DFT results

monoclinic HfO2 [P21/c], Os on Hf's site, charge +2, spin 1, about C1 symmetry, nucleus: Hf with 7 O at 2.02 to 2.23 Å, 3.44 Å from the atom with the most spin | hybrid DFT (HSE06) (remark: hardly checked against measurements for such a metal; the isotropic part lacks core polarization) | Hf-177 isotropic HFCC 8.30 MHz | axial part (A∥ − A_iso)/2 of the ¹⁷⁷Hf hyperfine tensor 0.86 MHz